Simulation summary

- Sr3TaNbO8 (R3m): DFT-HSE06 (remark: doubtful: two programs disagree under PBEsol) imaginary part of the refractive index at 193 nm 0.035